{"compound": "B4 Ir2 Ta1", "space_group": "Immm", "system": "same cell size and shape as TaCo2B4", "method": "GGA-PBEsol", "calculated band gap [eV]": 0.00}